OH-terminated amorphous HfO2 (6.7 OH nm⁻²), reaction Hf(NMe2)4 → HfC8H24N4(H)* (in which the surface's O-H bond parts, with what it took from the surface in brackets; Hf(NMe2)4 = tetrakis(dimethylamido)hafnium) at a full inhibitor layer of FC6H4NH2 (bound by FC6H4NH2 + OH* → C6H5NF* + H2O; 3.3 per nm²), slab cell with a surface area of 1.19 nm² by rev-vdW-DF2//r²SCAN+rVV10 (remark: not checked against measurements; one patch of a glass that a learned potential made) → TS energy relative to separated reactants -0.17 eV, activation energy E_a referenced to the adsorbed state 0.57 eV, ΔE_rxn (separated reactants → adsorbed products) -0.71 eV
SiOCH, modeled as methylated amorphous SiO2 with 2.8 Si-CH3 and 1.4 OH per nm², reaction [C2H3O2]* + CoCp(CO)2 → [C2H3O2]Co(C5H5)(CO)* + CO (CoCp(CO)2 = dicarbonyl(cyclopentadienyl)cobalt) at a full inhibitor layer of acetic acid (bound by AcOH + OH* → C2H3O2* + H2O; 0.7 per nm²), supercell area 1.45 nm², p_gas = 10 Pa by transition-state theory on ωB97M-V//r²SCAN+rVV10 (remark: not checked against measurements; its electronic state is in doubt; one patch of a glass that a learned potential made; the slab may have a lower form; with estimated vibrations) → log₁₀ of the net reaction rate per surface site (s⁻¹) at 150 °C, side reactions ignored -13.6, log₁₀ of the net reaction rate per surface site (s⁻¹) at 250 °C, side reactions ignored -11.2, log₁₀ of the net reaction rate per surface site (s⁻¹) at 350 °C, side reactions ignored -9.5
TiN (100), bare, reaction Ru(chd)(CO)3 → Ru(chd)(CO)2* + CO* (Ru(chd)(CO)3 = tricarbonyl(1,3-cyclohexadiene)ruthenium) at a full inhibitor layer of aniline (bound by aniline → C6H6N* + ½ H2; 4.5 per nm²), less one molecule per cell,, supercell area 1.78 nm², p_gas = 10 Pa by transition-state theory on rev-vdW-DF2//r²SCAN+rVV10 (remark: not checked against measurements; a higher saddle may lie on the way; no saddle was found; the product can fall back, so it assumes a further step that takes 1 s; the products lie above the transition state; with estimated vibrations) → log₁₀ of the net reaction rate per surface site (s⁻¹) at 150 °C, side reactions ignored -20.0, log₁₀ of the net reaction rate per surface site (s⁻¹) at 250 °C, side reactions ignored -19.1, log₁₀ of the net reaction rate per surface site (s⁻¹) at 350 °C, side reactions ignored -18.5
bare Cu(111) slab, reaction Ru(chd)(CO)3 → Ru(chd)(CO)2* + CO* (Ru(chd)(CO)3 = tricarbonyl(1,3-cyclohexadiene)ruthenium) at a full inhibitor layer of acetylacetone (enol) (bound by Hacac → C5H7O2* + ½ H2; 2.7 per nm²), supercell area 1.48 nm², p_gas = 10 Pa by transition-state theory on optB88-vdW//r²SCAN+rVV10 (remark: not checked against measurements; an unconfirmed saddle; the inhibitors move aside, over an unknown barrier; with estimated vibrations) → log₁₀ of the net reaction rate per surface site (s⁻¹) at 150 °C, side reactions ignored -9.9, log₁₀ of the net reaction rate per surface site (s⁻¹) at 250 °C, side reactions ignored -8.4, log₁₀ of the net reaction rate per surface site (s⁻¹) at 350 °C, side reactions ignored -7.8